1. a-InGaZnO4 (cooling rate 3 K/ps), In atom (bonded to 6 O; 3.51 Å from the defect) at an O vacancy holding one H (charge -1; as H on metal; the missing O was bonded to 2 Ga and 2 Zn; nearest metals Zn at 1.3 Å, Zn at 1.6 Å, Ga at 2.3 Å, In at 2.8 Å and Ga at 3.2 Å): r2SCAN (remark: not checked against measurements; a learned potential made the glass; it may ionize in a larger cell; metals trap two of the electrons, and in HSE06 such forms are almost never as stable as charge +1; without the cell's charged background, about 0.2 eV higher per unit of positive charge; with the core hole its sign may differ) In 1s XPS binding energy shift (initial-state approximation) referenced to the mean of all In sites in the defect-free film -0.72 eV, initial-state In 1s core-level shift (CLS) from the same atom's binding energy in the pristine structure -0.33 eV